Computed values

p(2×2) buckled-dimer reconstruction of clean Si(100), band of the antisymmetric deformation of CH3 bonded to Si (mixed with the umbrella of CH3 bonded to N; 6 modes per cell) at the reacting site after the step SiMe3(NMe2) → SiMe3* + NMe2*, 1.2 nm² cell / DFT (PBEsol) (remark: not checked against measurements; the product may have lower forms) / IR intensity per cell from the dynamic dipole normal to the surface 4.3 km/mol
Q³ α-cristobalite SiO2(101) surface (4.9 SiOH nm⁻²), band of the O-H stretch of OH bonded to Si (one mode per cell) at the reacting site after the step O-SiH2I* + H2O → O-SiH2(OH)* + HI (earlier: SiH2I2 binds at O-H and loses I as HI), 1.6 nm² cell / DFT (PBEsol) (remark: not checked against measurements; the product may have lower forms) / IR intensity per cell from the dynamic dipole normal to the surface 6.9 km/mol